Calculated properties

| Formula | Symmetry | Case | Functional | Remark | Result |
|---|---|---|---|---|---|
| interstitial H in amorphous In-Zn oxide (In:Zn = 1:1) | - | mean over sites | DD-PBE0 + transition-state theory with r²SCAN prefactors | a learned potential made the glass; not checked against measurements | log10(rate/s⁻¹) at T = 100 °C, Grotthuss-type proton hop from O to O with the lowest barrier, charge +1 4.4; log10(rate/s⁻¹) at T = 250 °C, Grotthuss-type proton hop from O to O with the lowest barrier, charge +1 6.9; log10(rate/s⁻¹) at T = 400 °C, Grotthuss-type proton hop from O to O with the lowest barrier, charge +1 8.1 |
| an isolated pair of neutral Sn and Ta atoms | - | lowest electronic state found, spin-unrestricted | scalar-relativistic r²SCAN | - | total spin squared ⟨S²⟩ at an interatomic distance of 0.9 Å 0.77; total spin squared ⟨S²⟩ at an interatomic distance of 1 Å 0.75; total spin squared ⟨S²⟩ at an interatomic distance of 1.1 Å 0.75; total spin squared ⟨S²⟩ at an interatomic distance of 1.2 Å 3.78; total spin squared ⟨S²⟩ at an interatomic distance of 1.3 Å 3.79; total spin squared ⟨S²⟩ at an interatomic distance of 1.4 Å 3.79 |
| H_i in a stack of amorphous SiO2 between Mo(110) electrodes at 1.8 excess O per square nanometre | - | 4.9 Å from the electrode's outer plane at interface 1, in the amorphous SiO2, 8.9×10¹³ per cm² | HSE06 | one site in one model | change in the electrode's Bader electron count caused by the defect -0.25; shortest bond distance from the H atom, to a neighboring O 0.960 Å; atoms-in-molecules (AIM) net charge on the hydrogen atom 0.65 e |
| amorphous BN with sp² bonding | - | one Kr atom, at one cell's lowest site, centred 2.87 Å from the nearest atom of the undisturbed glass, closest contact Kr to N 3.05 Å | PBE0-D3(BJ) on r²SCAN+rVV10 geometries | not checked against measurements; the glass is a bond-switching model | insertion energy (from the gas phase, negative when bound) 0.07 eV |
| gas-phase reaction Al(C2H5)Cl2 → AlHCl2 + C2H4 | - | - | transition-state theory on r²SCAN-D4//PBE0-D3(BJ) with Lindemann falloff | the same calculation in ωB97M-V missed its lab check on main-group rates | log10 of the rate constant in s⁻¹ at 300 °C in 100 Pa of N2 -0.4 |
| an isolated pair of neutral B and Ne atoms | - | lowest electronic state found, relative to the separate atoms | scalar-relativistic ωB97M-V | not checked against measurements | potential energy of interaction with the atoms 1.2 Å apart 4.619 eV; potential energy of interaction with the atoms 1.3 Å apart 3.345 eV; potential energy of interaction with the atoms 1.4 Å apart 2.499 eV; potential energy of interaction with the atoms 1.5 Å apart 1.894 eV; potential energy of interaction with the atoms 1.6 Å apart 1.437 eV; potential energy of interaction with the atoms 1.8 Å apart 0.808 eV |
| Si vacancy with added 2 H near the interface of SiO2 on Si(001) (model 3) | - | 3.4 Å into the Si from interface 1 | HSE06 | one site in one model; one charge is only metastable; includes a wider rearrangement of the stack; this method missed its lab check | thermodynamic charge-state transition energy (+1/0) from the top of the silicon valence band -0.03 eV |
| SiPh(OMe)3 adsorbed on amorphous SiO2 with 4.1 Si-CH3 per nm² | - | coverage 0.69 per nm², intact | r²SCAN+rVV10 | one small patch, and a learned potential made the glass | surface deformation energy 0.02 eV; adsorbate preparation energy 0.02 eV; interaction energy (E_int) of the distorted fragments, adsorbate and surface -0.89 eV; nonlocal dispersion contribution to the adsorption energy -0.64 eV |
| Co(CH3C(O)CHC(CH2)O)(acac)2 adsorbed on Al/Co-terminated CoAl(110) | - | acac: acetylacetonate | optB88-vdW//rev-vdW-DF2 | the same calculation in rev-vdW-DF2 missed its lab check; close to its periodic image, so may depend on the cell's size | formation energy ΔE_f with respect to solid cobalt and gaseous CH4, H2O and H2 12.67 eV |
| tetragonal perovskite barium metatitanate | - | Si_Ti center | r²SCAN with HSE06 band edges + a polaron self-interaction correction | the perfect host is probably unstable at 0 K; a charge may not be stable | zero-phonon energy for electron capture at a centre of charge +1 2.45 eV; structural relaxation energy after a defect of charge +1 captures an electron 1.35 eV; average phonon energy for electron capture in charge state +1 52 meV; HR factor S, lower limit (e⁻ capture, charge state +1) 25.8; classical barrier for nonradiative electron capture in the +1 charge state 0.22 eV; emission linewidth at 300 K for electron capture by the +1 charge state 0.71 eV |
| red copper oxide | Pn-3m | N_O–H_i center, charge 0 | r2SCAN | such values missed their lab check | O 1s E_B(defective) − E_B(pristine) in the initial-state picture for an atom 2.9 Å from the defect centre 0.03 eV; initial-state O 1s BE shift vs. the perfect crystal (avg. of 2 atoms, 3.5 Å from defect center) -0.09 eV; O 1s E_B(defective) − E_B(pristine) in the initial-state picture for an atom 3.6 Å from the defect centre 0.06 eV |
| gaseous Zr(OiPr)2⁻ | - | doublet, anion of: diisopropoxozirconium | ωB97X-D3(BJ) | - | q_Hirshfeld(Zr) -0.17 e; Hirshfeld charge on each isopropoxo ligand -0.42 e; unpaired spin population on zirconium from Hirshfeld analysis 1.00; Hirshfeld spin population on each isopropoxo ligand 0.00 |